Computed values

Formula	Symmetry	System	Functional	Remark	Result
α-cristobalite SiO2(101) surface with 4.9 single silanol groups per nm²	-	band of the Si-O stretch of OH bonded to Si (mixed with the motion of the slab's own bonds; the higher in wavenumber of 2 such; 2 modes per cell) at the reacting site after the step O-Hf(C5H5)(OH)2* + H2O → O-Hf(OH)3* + CpH (earlier: HfCp(NMe2)3 binds at O-H and loses NMe2 as HNMe2, then H2O replaces the grafted group's NMe2 with OH, releasing HNMe2 (twice)), simulation cell of 1.6 nm²	PBEsol	such values missed their lab check in r2SCAN+rVV10; the product may have lower forms	intensity-weighted mean harmonic frequency 953 1/cm
bulk solid phase of YF3	Pnma	etch reaction YF3(s) + 3 H(Me2amd)(g) → Y(Me2amd)3(g) + 3 HF(g) (Me2amd = N,N'-dimethylacetamidinate)	ωB97M-V//r²SCAN+rVV10	only r2SCAN+rVV10 has a lab check's verdict	ΔE_overall per atom removed 5.78 eV
Co	P63/mmc	interstitial F, ferromagnetic, under 1 bar of F2, if no compound forms	r²SCAN on rescaled RPBE geometries	not checked against measurements; this functional tends to overestimate metals' moments	common logarithm of the equilibrium F-to-host atom ratio in solid solution at 100 °C -17.6; common logarithm of the equilibrium F-to-host atom ratio in solid solution at 400 °C -11.5; common logarithm of the equilibrium F-to-host atom ratio in solid solution at 800 °C -8.7
amorphous indium gallium zinc oxide with an atomic ratio of In:Ga:Zn = 4:1:1	-	Zn atom (bonded to 4 O at 1.91 to 2.10 Å), quenched sample no. 6, free of defects	LAK on r²SCAN geometries	such values missed their lab check; a learned potential made the glass; the sign means little, as η is near 1	electric quadrupole interaction constant C_Q(⁶⁷Zn) 24.3 MHz
breaking of the silicon–silicon bond in Si(OH)3-Si(GeH3)3 (a molecular model of SiGe) by the OH⁻ ion in water	-	3 extra explicit H2O, [etchant] = 1 M, associative pathway	B3LYP-D4/C-PCM	this method missed its lab check	ΔG(lower → upper point) at T = 25 °C using the barrier-determining pair from ωB97M-V 68.8 kJ/mol
*H2O + *O → 2 *OH over Ti5Si3(0001) (Si/Ti-terminated)	-	-	r²SCAN+rVV10//rev-vdW-DF2	the same calculation in rev-vdW-DF2 missed its lab check; run without spin, with rev-vdW-DF2's change with spin added; the program warned about an electronic state; an adsorbed atom has sunk below the surface; the barrier may be too low, as DFT didn't follow the whole path	activation barrier from reactants adsorbed at infinite separation 0.91 eV
bare W(110)	-	surface W atom (bonded to 10 W, and to N of the adsorbate; level with the adsorbate-free surface's top heavy atom; one of 2 alike) beside the adsorbed product of the step N2H4 → NHNH2* + H* (N2H4 dissociates at a bond to H), coverage 0.88 per nm²	PBEsol ΔSCF on r²SCAN+rVV10 geometries	its lab check passed, but had no case like this; the product may have lower forms	W 4f7/2 core-level binding energy (CLBE, Fermi-level reference, aligned to one measured peak) 31.23 eV; W 4f7/2 BE shift from the substrate signal -0.16 eV
amorphous In-Ga-Zn oxide (In:Ga:Zn = 10:1:1)	-	O atom (bonded to 3 In; 2.88 Å from the defect) at interstitial H (charge -1; as H on metal; nearest metals In at 1.9 Å, In at 2.1 Å, Ga at 2.3 Å, Ga at 2.6 Å and In at 2.8 Å)	r2SCAN	not checked against measurements; a learned potential made the glass; usually not the lowest form at this charge; without the cell's charged background, about 0.2 eV higher per unit of positive charge; with the core hole its sign may differ	initial-state O 1s core-level shift (CLS) from the mean O binding energy in the defect-free film -0.35 eV; initial-state O 1s core-level shift (CLS) from the same atom's binding energy in the pristine structure 0.05 eV
Si0.5Ge0.5(100) in which the dimer Si carries OH and the dimer Ge carries H, alternating sides along the row	-	band of the Ge-H stretch of GeH bonded to Ge and two Si (one mode per cell) at the reacting site before the step O-H* + MoO2Cl2 → O-MoO2Cl* + HCl, simulation cell of 1.2 nm²	PBEsol	one random arrangement of the alloy	mean bond distance of the stretching bonds 1.553 angstrom
parallel bilayer of CdI2-type ZnBr2 on SnSe2 sliding from AbC AbC to AbC BcA stacking	-	stacking listed bottom to top, anions in uppercase, layers strained to a common in-plane lattice constant	optB86b-vdW	not checked against measurements	lattice const. 3.791 angstrom; change in the electrostatic potential rise from the vacuum below to the vacuum above -14.9 mV; 2D switchable OOP polarization (half the absolute change in dipole moment per area) 0.066 pC/m
aluminum nitride	-	H_i-Li_Al pair, charge -1, atom: Al with 4 N at 1.84 to 1.92 Å and 1 Li at 2.57 Å, 2.6 Å from the defect	r2SCAN	-	ground-state q_Bader(Al) 2.39 e; Al Bader charge variation ΔQ with respect to the perfect lattice -0.01 e
MoF5/Si-terminated Mo3Si(110) with an H precoverage of 14.8 nm⁻²	-	A = 1.35 nm²	r²SCAN+rVV10//rev-vdW-DF2	the same calculation in rev-vdW-DF2 missed its lab check on clean surfaces; the layer rearranges into a higher form than its reference, and a lower one may exist; it may split as it lands; an adsorbed state may be short-lived	change in adsorption energy relative to the clean surface (positive = weaker binding) -0.05 eV
HCO adsorbed on Ru(0001) precovered with 3.1 Me-amd per nm²	-	1.59 nm² cell, Me-amd: N,N'-dimethylacetamidinate	rev-vdW-DF2	an adsorbed state may be short-lived	Bader net charge Q_ads -0.57 e; work-function difference between the surface with and without the adsorbate -0.11 eV; harmonic ν_max of the adsorbate 2663 1/cm
4H-SiC	P63mc	Be on Si's site, 4H polytype, charge 0, spin 1, on the hexagonal site of Si, about Cs symmetry, nucleus: Si with 4 C at 1.87 to 1.90 Å, 1.87 Å from the atom with the most spin, mean of 2 alike, the lower in isotropic coupling's size of 2 such	r²SCAN on HSE06 geometries	the isotropic part lacks core polarization	isotropic hyperfine constant a(²⁹Si) 9.25 MHz; b(²⁹Si) (A∥ = a + 2b) -0.80 MHz
amorphous indium gallium zinc oxide with an atomic ratio of In:Ga:Zn = 2:1:2	-	O atom (bonded to 4 Zn; 3.47 Å from the defect) at an O vacancy holding one H (charge -1; as H on metal; the missing O was bonded to 1 Ga and 3 Zn; nearest metals Zn at 1.7 Å, Ga at 2.1 Å, Zn at 2.5 Å, Zn at 2.8 Å and In at 2.8 Å)	HSE06 on r²SCAN geometries	such values missed their lab check; a learned potential made the glass; it may ionize in a larger cell; metals trap two of the electrons, and in HSE06 such forms are almost never as stable as charge +1	¹⁷O quadrupole coupling constant (C_Q) 2.30 MHz
near-interface H_i at the GaN(1-100)/Si3N4 interface	-	in GaN, 0.0 Å from interface 2, +1 charge state attached to 1 N, -1 charge state attached to 1 Si	HSE06	one site in one model; one charge is only metastable; the defect moves or rebonds away from this site; the H stays a proton, with its electrons on the stack's own atoms; its depth differs with its charge; this method missed its lab check; includes rebonding	Franck–Condon (vertical) charge transition level, 0 → +1, above the GaN valence band edge 2.16 eV; Franck-Condon relaxation energy in charge state +1 after the vertical transition from 0 1.94 eV; 1D configuration coordinate offset ΔQ, charge states +1/0 7.9 amu^½ Å